DFT results

| formula | system | method | remark | adsorption energy for molecular (undissociated) adsorption, negative if favorable [eV] |
|---|---|---|---|---|
| amorphous HfO₂ surface with 6.7 OH groups per nm² following the reaction WCl₅ → WCl₄* + Cl* | H2 adsorbed, lateral cell area: 1.19 nm² | HSE06-D3(BJ)//r²SCAN+rVV10 | not checked against measurements; one patch of a glass that a learned potential made | -0.07 |